Simulation summary

Task: estimate the a mean-field microkinetic model on r2SCAN+rVV10//rev-vdW-DF2 (worse than guessing on published processes) result for thermal atomic layer deposition of PtSi from sequential Pt(CH₃)₂(CO)₂ and SiH₃N(CH₃)₂ pulses on the silicon-terminated PtSi(011) surface (lattice parameters b < a < c) (doses: 10 Pa for 2 s then 100 Pa for 10 s, with 5 s purges) (remark: this model missed its lab check; growth from the precursor alone may be false; the model has no sink for the precursor's carbon, so any that stays limits growth; saturation is unsure, as dense layers rebuild the surface; unlimited, CVD-like growth from an endless supply of gas, with solid C favoured).
Answer: net Pt gain per ALD cycle at a substrate temperature of 300 °C 2.1 atoms/nm², net Si gain per ALD cycle at a substrate temperature of 300 °C 2.1 atoms/nm², net Pt gain per ALD cycle at a substrate temperature of 400 °C 13 atoms/nm² and net Si gain per ALD cycle at a substrate temperature of 400 °C 13 atoms/nm²